Simulation summary

## regular Si-O bond near the interface of orthorhombic HfO$_{2}$(100) on amorphous SiO$_{2}$, 0.6 Å into the amorphous SiO2 from interface 1, total charge 0, reaction: among the atoms of Si-O + H2O, a step that breaks Hf-O, Hf-O and O-H and forms Hf-O and O-H
HISS results
remark: one path at one site in one model; a more direct path may be much lower; not checked against measurements
activation energy of the forward reaction: 1.97 eV
reverse reaction barrier: 0.41 eV

## Si dangling bond backed by two Si and one Ge near the SiO$_{2}$/Si$_{0.5}$Ge$_{0.5}$(001) interface, with the Si$_{0.5}$Ge$_{0.5}$ strained to Si, 0.8 Å into the Si0.5Ge0.5 from interface 2, total charge 0, reaction: Si-H + HF → Si-F + H2
r2SCAN results
remark: one path at one site in one model; the reactants have a lower arrangement; not checked against measurements
activation energy of the forward reaction: 1.40 eV
energy change of the reaction (products minus reactants): -0.34 eV

## SiO$_{2}$ layer on Si$_{0.75}$Ge$_{0.25}$(110) strained to match silicon in-plane, Si dangling bond (backed by three Si, a centre of the Pb family) near the interface, 0.7 Å into the Si0.75Ge0.25 from interface 2, total charge -1, reaction: Si-H → H in one of that atom's back bonds
r2SCAN results
remark: one path at one site in one model; a carrier stays in the bands, so the reacting atoms have another charge; the same calculation in HSE06 missed its lab check
activation energy of the forward reaction: 1.92 eV

## a Si dangling bond (backed by two O and one Si) near the interface of SiO2 on Si(110), 1.4 Å into the amorphous SiO2 from interface 1, total charge 0, reaction: Si• + HF → Si-F + H
RPBE results
remark: one path at one site in one model; the released atom ends up bonded, not free; the climb out of an intermediate well exceeds this barrier; more than one step, with one saddle converged; not checked against measurements
activation energy of the forward reaction: 0.07 eV

## V_O near an interface of HfO$_{2}$/SiO$_{2}$/Si(110), 0.5 Å into the amorphous SiO2 from interface 1, the upper (110) face of Si against SiO2, total charge 0, reaction: Si-Si + H2O → Si-OH + H-Si
r2SCAN+rVV10 results
remark: one path at one site in one model; more than one step, with one saddle converged; not checked against measurements
activation energy of the forward reaction: 3.01 eV
reverse reaction barrier: 3.66 eV

## a C dangling bond (backed by three Si) near the interface of SiO2 on the polar faces of 4H-SiC, 0.8 Å into the 4H-SiC from interface 2, the C face, (000-1), of 4H-SiC against SiO2, total charge 0, reaction: C-H + HCl → C-Cl + H2
r2SCAN+rVV10 results
remark: one path at one site in one model; an end point may not be fully relaxed; the reactants have a lower arrangement; not checked against measurements
activation energy of the forward reaction: 5.82 eV